Calculated properties

crystal, system, functional, remark, result
fluorinated m-ZrO2(-111) with F density 18.0 nm⁻², "etch step *ZrF4 + HF(g) → *ZrF4-F + H (on 1 O) (HF splitting its H-F bond), r(Zr–O) 1.97, 1.99 and 2.24 Å, r(Zr–F) 2.02, 2.07, 2.16 and 2.36 Å in the initial state, 1.33 nm² cell", rev-vdW-DF2//r2SCAN+rVV10, "not checked against measurements; an adsorbed atom ends beneath the surface; other bonds change too; the surface is metastable, as it has a lower form", "energy of the same dissociation from the separated reactants to its lowest product found, which may be bonded otherwise than in the equation 0.15 eV"
clean anatase TiO2 (001) slab, "etch step HCl(g) → Cl (on 1 Ti) + H (on 1 O), with the surface's Ti-O parted (HCl splitting its H-Cl bond, starting over Ti and O), 1.28 nm² supercell", RPBE//r2SCAN+rVV10, "not checked against measurements; other bonds change too; the surface is metastable, as it has a lower form", reaction energy of the same dissociation from separated reactants to the lowest-energy product found (bonding may differ from the equation) -1.72 eV